| formula | symmetry | method | result | experimental value |
|---|---|---|---|---|
| Cs2PdNiH6 | P-3m1 | DFT-HSE06 | θD^el 194.7 K | - |
| 36H-SiC | P3m1 | OFR2 | formation energy from the elements -0.29 eV per atom | SiC (cubic, beta, F-43m): formation enthalpy -65.3 kJ/mol (298.15 K) |